Compound; Symmetry; System; Functional; F–N distance in the lowest-energy configuration found [Å]
Mo; Im-3m; F-N pair (F off-centre on a vacant Mo site and interstitial N), 108-site supercell; r2SCAN meta-GGA; 2.51